orthorhombic Sc₂ZrO₅ (Cmc2₁), temperature: 300, mass of: Zr, mass: 47.9 by Boltzmann equation in the hybrid HSE06, with Zr's mass set to 47.9 → off-diagonal share of the phonon thermal conductivity at 300 K in an HSE06 BTE calculation with the mass of one atomic species changed 4.04 %, relative contribution of four-phonon processes to the scattering of heat-carrying modes at 300 K, from the HSE06 Boltzmann transport equation with the atomic mass of one element modified 6.6 %, Λ_50% of κ_L accumulation (300 K, BTE, HSE06, one element's mass changed) 72.8 nm, a-axis lattice thermal conductivity at 300 K (BTE, HSE06, atomic mass of one element modified) 13.87 W m⁻¹ K⁻¹, b-axis lattice thermal conductivity κ_lat at 300 K with mass substitution on one element (HSE06, phonon BTE) 12.40 W m⁻¹ K⁻¹, c-axis lattice thermal conductivity κ_l at T = 300 K from Boltzmann transport with the HSE06 hybrid functional and a modified mass for one element 15.79 W m⁻¹ K⁻¹
orthorhombic Y₃BeGe₂(101) (Pnma) by r2SCAN+rVV10 → surface energy 1.29 J/m2
monoclinic Hf₂ZrC₂ (C2/m) by Meep, on r2SCAN → extinction ratio of the wire-grid polariser at a wavelength of 248 nm 32.5 dB, transmittance of the wire-grid polariser at a wavelength of 248 nm 44 %
tetragonal Nb₄NiBi₂(110) (I4/mcm), spin polarisation off by r2SCAN → electron work function 4.50 eV
orthorhombic TaNbCu₂Al₂(001) (Amm2) by r2SCAN → surface energy 2.43 J/m2
monoclinic KTlGeSe₃ (C2/m) by r2SCAN+rVV10, averaged at 300 K → mean hole effective mass m_h* 1.17 m₀
tetragonal ZrNbPt₆ (P4/mmm) by PBEsol → ω_ln including spin–orbit interaction 14.3 meV, λ⟨ω²⟩ with SOC 85 meV²
tetragonal Pd₅ZnS (P4/mmm) by r2SCAN → current spin polarisation (positive for majority spin) 0.00 %, ω_p,min over all directions 2.64 eV, maximum plasma frequency over all directions 3.27 eV, ρ_0λ 26.2 10⁻¹⁶ Ω m², ρλ along the best axis 23.7 10⁻¹⁶ Ω m², resistivity times electron mean free path along the axis where the product is largest 27.7 10⁻¹⁶ Ω m²